trigonal tellurium, neutral Cuᵢ defect, 27-atom cell by PBE+D3(BJ) => displacement d_max of the most displaced host atom 0.253 Å
tetragonal Ag₂CuAl₉ (P4/mmm), neutral Bᵢ defect, 24-atom cell by r²SCAN => displacement d_max of the most displaced host atom 0.122 Å
rhombohedral In₃GaO₆ (R3), neutral Cuᵢ defect, 40-atom cell by PBE => displacement d_max of the most displaced host atom 0.332 Å
monoclinic YScTa₂O₈ (P2), neutral Oᵢ defect, 24-atom cell by PBE => displacement d_max of the most displaced host atom 0.500 Å
monoclinic Hf₂ZrTiO₈ (Pm), neutral v_{O} defect (next to 1 Ti), 24-atom cell by PBEsol => displacement d_max of the most displaced host atom 0.183 Å
stishovite (silica), neutral Hᵢ defect, 24-atom cell by PBEsol => displacement d_max of the most displaced host atom 0.203 Å
tetragonal Hf₂TiC₃ (I4/mmm), neutral Cᵢ defect, 30-atom cell by PBEsol => displacement d_max of the most displaced host atom 0.353 Å
monoclinic Sn₂GeSiO₈ (C2), neutral Liᵢ defect, 24-atom cell by PBEsol => displacement d_max of the most displaced host atom 0.394 Å
cubic Al₃InSb₄ (P4̄3m), neutral Hᵢ defect, 32-atom cell by PBEsol => displacement d_max of the most displaced host atom 0.963 Å
trigonal Ce₂LaO₃ (P3̄m1), neutral Laᵢ defect, 24-atom cell by PBEsol => displacement d_max of the most displaced host atom 1.983 Å
tetragonal ZrOS (P4/nmm), neutral O interstitial, 24-atom cell by r²SCAN => displacement d_max of the most displaced host atom 0.493 Å
hexagonal InAlO₃ (P6₃/mmc), neutral Alᵢ defect, 30-atom cell by PBEsol => displacement d_max of the most displaced host atom 0.883 Å